DFT results

Compound	Symmetry	Case	Method	Remark	Substitution energy E_sub [eV]
AlIn4N2As3	Cm	point defect Sn_In (next to 4 As), site fraction 1/12	r2SCAN meta-GGA	-	0.39
HgBeS2	P-4m2	point defect Ag_Hg, site fraction 1/8	SOGGA	-	0.61
rock-salt InP	Fm-3m	Sc substituting for In, 1 in 16	HSE06 hybrid DFT	doubtful: it includes the strain energy of another functional's geometry	-2.62
Zn4FeSc5	P4/mmm	point defect Al_Zn (next to 8 Sc and 6 Zn), site fraction 1/16	r2SCAN+rVV10	-	-0.14
stannite-type SnHgCu2S4	-	point defect Ni_Cu, site fraction 1/8	r2SCAN meta-GGA	-	0.54
AlGa4As2Sb3	Cm	point defect Sn_Sb (site 3 of 3), site fraction 1/9	DFT-LDA	doubtful: it includes the strain energy of another functional's geometry	0.76
hP12-WB2	P6_3/mmc	point defect Au_W, site fraction 1/16	r2SCAN meta-GGA	-	4.00
Ag3SiTe4	I-42m	point defect As_Si, site fraction 1/5	r2SCAN meta-GGA	-	0.64
SnAuAs	P3m1	point defect Bi_Sn, site fraction 1/9	GGA-PBEsol	-	0.27
V2Ta4C3	P3m1	point defect Hf_Ta (site 3 of 4), site fraction 1/16	r2SCAN-L	doubtful: it includes the strain energy of another functional's geometry	0.01
Zn4Au2Mg3	C2/m	point defect Hg_Zn (next to 2 Au, 6 Mg and 2 Zn), site fraction 1/16	MACE-MPA-0 (machine-learned potential)	-	0.06
ZnRhHfSc	F-43m	point defect Ag_Rh, site fraction 1/8	r2SCAN meta-GGA	-	1.77
GaMnCa2O5	Cm	point defect N_O (next to 1 Ga), site fraction 1/20	DFT-LDA	doubtful: it includes the strain energy of another functional's geometry	3.25
Al3ZnPd4La2	C222	point defect Ba_La, site fraction 1/8	HSE06 hybrid DFT	doubtful: it relaxed to a cell whose proportions differ from the given one's by over 8%	1.21
Ag3NaS2	Fd-3m	point defect Ni_Ag, site fraction 1/12	HSE06 hybrid DFT	-	-0.27
Mg9Si5	P6_3/m	point defect Ir_Si (site 1 of 3), site fraction 1/10	GGA-PBEsol	-	0.30
Sn2Cd2AsSb3	C2	point defect Bi_Cd, site fraction 1/8	r2SCAN meta-GGA	doubtful	1.51
In5AlN5As	P1	Cd substituting for In (site 3 of 5), 1 in 10	r2SCAN meta-GGA	-	0.82
BiInAg4	F-43m	point defect Al_In, site fraction 1/4	GGA-PBEsol	-	0.49
IrTa3	Pm-3n	point defect Hf_Ta, site fraction 1/24	GGA-PBEsol	doubtful	0.00
Sn2Ge5Si5	P-4m2	Sb substituting for Sn, 1 in 4	GGA-PBEsol	-	0.64
GaPtSc	P-6m2	point defect Nb_Sc, site fraction 1/12	vdW-DF2	doubtful: it includes the strain energy of another functional's geometry	1.53
WK3O3F3	R3	point defect Ba_K (site 2 of 3), site fraction 1/12	r2SCAN meta-GGA	doubtful	-0.18
Hf5Si3	P6_3/mcm	point defect Cu_Si, site fraction 1/12	HSE06 hybrid DFT	doubtful: it includes the strain energy of another functional's geometry	2.11